Calculated properties

## P2Pr3Pt (0 1 0) in Cmcm
learned potential, on a structure that it relaxed and DFT didn't results
adsorption energy of H by a learned potential, on a structure that it relaxed and DFT didn't: -0.46 eV
adsorption energy of CH3 by a learned potential, on a structure that it relaxed and DFT didn't: 0.56 eV
adsorption energy of H less that of CH3 by a learned potential, on a structure that it relaxed and DFT didn't: -1.01 eV

## Na-doped SnSe (10^19.6 cm⁻³) grown at 300 °C with an anion share of 1
VASP (PBEsol) results
remark: in holes, at the solubility limit
log10 of the doping limit per cm³: 20.32

## AuPdSr2 (0 0 1) in P21/m
r²SCAN results
surface energy: 0.45 J/m2

## Hf2LiMgSn2 in P-4m2
PBE results
density: 8.19 g/cm³
cohesive energy: 3.97 eV/atom
states at Fermi level: 0.36 per eV per atom

## BaNiN in Pbcm
r²SCAN results
energy of formation: -0.59 eV/atom

## Cl6Rb2Si (1 1 1) in Fm-3m, against: GaAs
HSE06, with the vacuum from r²SCAN+rVV10 results
ionisation energy by HSE06: 7.26 eV
electron affinity by HSE06: 2.84 eV

## Heusler GeMnRh2 in Fm-3m
r²SCAN results
largest atomic moment: 3.87 μB
magnetisation: 1.06 T
size of the spin polarisation at Fermi level: 83 %
lead of parallel spins over the best other order: 20 meV per magnetic atom
experimental value: saturation moment per atom = 1.07 μB (L2_1)

## alpha-sodium metaaluminate
r²SCAN results
density: 3.64 g/cm³
energy above competing phases: 25 meV/atom
cohesive energy: 5.38 eV/atom
experimental value: density = 3.61 g/cm³ (α-NaFeO2 type, high-pressure form, synthesised at 110 kbar and 900 C)

## 60 nm P-doped Ge (2×10¹⁹ cm⁻³) on Ga-doped Ge (1×10¹⁶ cm⁻³) after annealing at 633 °C for 27 s
VASP (r²SCAN) with the Fermi model results
active dopant at the surface: 1.93 10¹⁹ cm⁻³

## CdI2-type germanium diiodide (01-13) in P-3m1
optB86b-vdW results
surface energy: 0.22 J/m2

## cubic antiperovskite Ba3OSn (1 1 0)
PBE results
work function: 1.63 eV

## NpOS in P4/nmm
r²SCAN results
density: 9.65 g/cm³
energy above competing phases: -72 meV/atom
cohesive energy: 6.23 eV/atom
states at Fermi level: 0.05 per eV per atom
experimental value: density = 9.71 g/cm³ (tetragonal)

## 1.4 µm layer of doped (1 × 10¹⁵/cm³) Al3GaAs3P
band-to-band tunnelling in the simulated diode, from HSE06-matched PBE bands results
remark: an upper limit
log10 of the tunnelling current at breakdown: -20 A/cm²

## matlockite-type strontium fluorobromide in P4/nmm
r²SCAN+rVV10 results
energy of formation: -3.43 eV/atom

## S2SnTa in P63/mmc
r²SCAN results
energy of formation: -0.94 eV/atom

## Ba2KNbO5 in I4/mcm
r²SCAN results
volume: 18.6 Å³/atom

## BaBiCsF6 in P21/m
r²SCAN results
energy of formation: -3.23 eV/atom

## dilute solid solution of indium in silver held at 400 °C and −0.5 GPa
PBEsol energies in the five-frequency model results
remark: positive pressure is hydrostatic tension
activation energy of the solute's diffusion: 1.72 eV

## F (CN = 3) in HfO2 (t = 2 nm) on a SiO2 IL (tIL = 1.07 nm, dipole = +0.4 V)
HSE06 trap levels in a Markov noise model with charge-sheet steps results
log10 of the telegraph noise in µV: 1.93

## Th10Sn7 in P-31m
PBE results
density: 10.00 g/cm³
energy above competing phases: 22 meV/atom
cohesive energy: 5.53 eV/atom
states at Fermi level: 0.88 per eV per atom

## Ca3O4Sr in Cmmm
r²SCAN+rVV10 results
energy of formation: -3.19 eV/atom

## CoNiZr2 in Fm-3m
r²SCAN results
volume: 16.4 Å³/atom

## IrNaS2 in R-3m
r²SCAN+rVV10 results
net moment: 0.00 μB/atom

## dihafnium selenide (Hf2Se) in P63/mmc, (10-10) surface
r²SCAN results
work function: 4.07 eV

## CsNi3Sn5 in P6/mmm
PBE results
volume: 27.0 Å³/atom

## B3Ba5CN5 in I4mm
r²SCAN results
density: 4.84 g/cm³
energy above competing phases: 37 meV/atom
cohesive energy: 5.29 eV/atom

## half-Heusler MgPdSb (1 0 0)
r²SCAN results
surface energy: 1.05 J/m2

## HfO2: polar orthorhombic HfO2 with 1 La and 1 Zr added, and 2 Hf and 1 O removed, in charge state −2, structure fa7e35
Our DFT code (PBEsol) results
energy from the start: -0.47 eV

## Gd4PdRu3 (1 1 0) in Im-3m
RPBE results
adsorption energy of whole N2 in RPBE: -0.95 eV

## FLuS in P4/nmm
r²SCAN results
net moment: 0.00 μB/atom

## Ce3InN in Pm-3m, no spin
PBE results
energy of formation: -0.79 eV/atom

## type-A IrSi2/Si interface with a doping concentration of 3 × 10²⁰ cm⁻³
VASP (PBE) results
Fermi level's depth in the slab's own bands: 0.00 eV
log10 of the n-type contact resistivity: -9.36 Ω cm²
log10 of the p-type contact resistivity: -8.48 Ω cm²